Calculated properties

## CsScO2 (R-3m)
PBEsol results
elastic constant C13: 35.74 GPa
elastic constant C33: 206.7 GPa
elastic constant C44: 34.20 GPa
Poisson's ratio (Hill average): 0.265
longitudinal speed of sound in a polycrystal: 5.713 km/s
transverse speed of sound in a polycrystal: 3.233 km/s

## Au4CuIn (P3m1)
PBEsol+D3(BJ) results
density of states within about 0.2 eV of the Fermi level: 0.273 states/eV per atom

## BeCd2Zn3Te6 (P3m1)
PBEsol results
bulk modulus: 48 GPa

## AgSnSb (P3m1)
HSE06 results
density of states within about 0.2 eV of the Fermi level: 0.379 states/eV per atom
mean Fermi velocity: 11.99 10⁵ m/s

## Mg3VO4 (Cmmm)
HSE06 results
remark: not the ground state
formation energy: -2.7 eV per atom

## GaBr2I (P-1), under an applied pressure of 8 GPa
BEEF-vdW results
lowest optical phonon at the zone centre (negative if imaginary): 42.20 cm⁻¹

## Ti2FeIr2NiAl2 (P-4m2)
HSE06 results
theoretical band gap: 0.0 eV

## Mo2WRh5 (Amm2)
r2SCAN-L results
formation energy: -0.2 eV per atom